First-principles data

Hg2Ru6Ta11(001) (space group I4/mmm, #139) by learned potential, on a structure that it relaxed and DFT didn't → adsorption energy of O by a learned potential, on a structure that it relaxed and DFT didn't 1.99 eV
GaMg4NbRh4(010) (space group Cmmm, #65) by learned potential, on a structure that it relaxed and DFT didn't → adsorption energy of O by a learned potential, on a structure that it relaxed and DFT didn't -1.40 eV, adsorption energy of OH by a learned potential, on a structure that it relaxed and DFT didn't -1.53 eV, adsorption energy of O less that of OH by a learned potential, on a structure that it relaxed and DFT didn't 0.13 eV